Q: What does the study of a defect (r2SCAN, against HSE06's band edges) give for substitutional Mg on the Si site (Mg_{Si}) in 8H-silicon carbide?
A: The ΔHf of the defect at EF = E_VBM + Eg/2 in its most favorable growth limit is 3.57 eV.

Q: What does the study of a defect (r2SCAN, against HSE06's band edges) give for interstitial P in PtS [P42/m]?
A: The ΔHf of the defect at EF = E_VBM + Eg/2 in its most favorable growth limit is 2.52 eV and the interstitial E_f at EF = Eg/2 (elemental chemical potential) is 1.64 eV.

Q: What does the study of a defect (r2SCAN, against HSE06's band edges) give for a S interstitial defect (Sᵢ) in Cd₅ZnO₆ [C2/m]?
A: The ΔHf of the defect at EF = E_VBM + Eg/2 in its most favorable growth limit is -0.07 eV and the interstitial E_f at EF = Eg/2 (elemental chemical potential) is -1.08 eV.

Q: What does the study of a defect (r2SCAN, against HSE06's band edges) give for a Zn interstitial defect (Znᵢ) in Al₂SiTe [I4̄2d]?
A: The ΔHf of the defect at EF = E_VBM + Eg/2 in its most favorable growth limit is 2.04 eV and the interstitial E_f at EF = Eg/2 (elemental chemical potential) is 1.77 eV.

Task: estimate the the study of a defect (r2SCAN+rVV10, against HSE06's band edges) result for a C interstitial defect (Cᵢ) in Ge₂TeSe [Pm].
Answer: ΔHf of the defect at EF = E_VBM + Eg/2 in its most favorable growth limit 2.53 eV and interstitial E_f at EF = Eg/2 (elemental chemical potential) 2.53 eV

Task: estimate the the study of a defect (r2SCAN+rVV10, against HSE06's band edges) result for an Al interstitial defect (Alᵢ) in SiSeS [P2₁/c].
Answer: ΔHf of the defect at EF = E_VBM + Eg/2 in its most favorable growth limit 2.69 eV and interstitial E_f at EF = Eg/2 (elemental chemical potential) 1.23 eV

Task: estimate the the study of a defect (r2SCAN, against HSE06's band edges) result for Hg on Ga's site in Ga3AlP4 [I-42m].
Answer: ΔHf of the defect at EF = E_VBM + Eg/2 in its most favorable growth limit 0.74 eV

Task: estimate the the study of a defect (r2SCAN, against HSE06's band edges) result for a S interstitial defect (Sᵢ) in pyrochlore lanthanum hafnate.
Answer: ΔHf of the defect at EF = E_VBM + Eg/2 in its most favorable growth limit 4.03 eV and interstitial E_f at EF = Eg/2 (elemental chemical potential) 3.91 eV

Task: estimate the the study of a defect (r2SCAN+rVV10, against HSE06's band edges) result for a Br interstitial defect (Brᵢ) in GaGe₂Sb [I4̄2d].
Answer: ΔHf of the defect at EF = E_VBM + Eg/2 in its most favorable growth limit 2.71 eV and interstitial E_f at EF = Eg/2 (elemental chemical potential) 1.63 eV

Q: What does the study of a defect (r2SCAN, against HSE06's band edges) give for N on O's site in GaGeO3 [P-31m]?
A: The ΔHf of the defect at EF = E_VBM + Eg/2 in its most favorable growth limit is 2.81 eV.

Task: estimate the the study of a defect (r2SCAN+rVV10, against HSE06's band edges) result for substitutional N on the S site (N_{S}) in tungstenite (tungsten disulfide) [P6₃/mmc].
Answer: ΔHf of the defect at EF = E_VBM + Eg/2 in its most favorable growth limit 0.86 eV

Q: What does the study of a defect (r2SCAN, against HSE06's band edges) give for an O interstitial defect (Oᵢ) in MgHgSi₂As₄ [I4̄]?
A: The ΔHf of the defect at EF = E_VBM + Eg/2 in its most favorable growth limit is 2.67 eV and the interstitial E_f at EF = Eg/2 (elemental chemical potential) is -1.98 eV.

Task: estimate the the study of a defect (r2SCAN, against HSE06's band edges, with one trapped carrier's self-interaction removed) result for substitutional Li on the Mg site (Li_{Mg}) in MgZnO₂ [P3m1].
Answer: ΔHf of the defect at EF = E_VBM + Eg/2 in its most favorable growth limit 0.63 eV

Task: estimate the the study of a defect (r2SCAN, against HSE06's band edges) result for a C interstitial defect (Cᵢ) in SrCaZn₂As₃ [C2/m].
Answer: ΔHf of the defect at EF = E_VBM + Eg/2 in its most favorable growth limit 4.10 eV and interstitial E_f at EF = Eg/2 (elemental chemical potential) 4.10 eV

Q: What does the study of a defect (r2SCAN+rVV10, against HSE06's band edges) give for substitutional Co on the Ag site (Co_{Ag}) in Ag₂CdSnSeS₃ [Cm]?
A: The ΔHf of the defect at EF = E_VBM + Eg/2 in its most favorable growth limit is 0.48 eV.

Q: What does the study of a defect (r2SCAN, against HSE06's band edges, with one trapped carrier's self-interaction removed) give for substitutional Ga on the Ge site (Ga_{Ge}) in SnGe₃O₈ [Immm]?
A: The ΔHf of the defect at EF = E_VBM + Eg/2 in its most favorable growth limit is 0.85 eV.

Q: What does the study of a defect (r2SCAN, against HSE06's band edges) give for a P interstitial defect (Pᵢ) in hexagonal Al₄SiC₄?
A: The ΔHf of the defect at EF = E_VBM + Eg/2 in its most favorable growth limit is 5.50 eV and the interstitial E_f at EF = Eg/2 (elemental chemical potential) is 4.40 eV.

Task: estimate the the study of a defect (r2SCAN, against HSE06's band edges) result for a Na interstitial defect (Naᵢ) in stannite Cu₂HgSnSe₄ [I4̄2m].
Answer: ΔHf of the defect at EF = E_VBM + Eg/2 in its most favorable growth limit 0.91 eV and interstitial E_f at EF = Eg/2 (elemental chemical potential) -0.94 eV

Task: estimate the the study of a defect (r2SCAN+rVV10, against HSE06's band edges) result for substitutional Sb on the Se site (Sb_{Se}) in Ge₂SeS [Pmc2₁].
Answer: ΔHf of the defect at EF = E_VBM + Eg/2 in its most favorable growth limit 0.83 eV

Task: estimate the the study of a defect (r2SCAN+rVV10, against HSE06's band edges) result for substitutional Ag on the Ga site (Ag_{Ga}) in CuAu-type InGaAs₂.
Answer: ΔHf of the defect at EF = E_VBM + Eg/2 in its most favorable growth limit 1.29 eV

Task: estimate the the study of a defect (r2SCAN, against HSE06's band edges, with one trapped carrier's self-interaction removed) result for a Mg interstitial defect (Mgᵢ) in B1 calcium oxide.
Answer: ΔHf of the defect at EF = E_VBM + Eg/2 in its most favorable growth limit 2.23 eV and interstitial E_f at EF = Eg/2 (elemental chemical potential) 2.23 eV

Task: estimate the the study of a defect (r2SCAN+rVV10, against HSE06's band edges) result for substitutional In on the Mg site (In_{Mg}) in MgZn₄Te₅ [P3m1].
Answer: ΔHf of the defect at EF = E_VBM + Eg/2 in its most favorable growth limit 0.39 eV

Task: estimate the the study of a defect (r2SCAN, against HSE06's band edges) result for a K interstitial defect (Kᵢ) in Cd₄SeS₃ [Pmn2₁].
Answer: ΔHf of the defect at EF = E_VBM + Eg/2 in its most favorable growth limit 0.78 eV and interstitial E_f at EF = Eg/2 (elemental chemical potential) -0.75 eV

Task: estimate the the study of a defect (r2SCAN+rVV10, against HSE06's band edges) result for substitutional Fe on the Ti site (Fe_{Ti}) in Pb₂Ti₃O₈ [C2/m].
Answer: ΔHf of the defect at EF = E_VBM + Eg/2 in its most favorable growth limit 0.12 eV and ΔHf of the defect at EF = E_VBM + Eg/2 on its energetically preferred site, in its most favorable growth limit -0.05 eV